L12 hafnium trialuminide
functional: r2SCAN meta-GGA
N(E) within ~0.2 eV of EF: 0.422 states/eV per atom

δ′-NbN (space group P63/mmc)
functional: PW91
N(E) within ~0.2 eV of EF: 0.205 states/eV per atom
mean Fermi velocity ⟨vF⟩: 4.501 10⁵ m/s

CoZnTe2 (space group P-3m1), (10-10) surface, 10.9 Å film
functional: DFT (PBEsol)
N(E) within ~0.2 eV of EF: 0.517 states/eV per atom

B11 CuTi
functional: WC
N(E) within ~0.2 eV of EF: 0.604 states/eV per atom
mean Fermi velocity ⟨vF⟩: 3.910 10⁵ m/s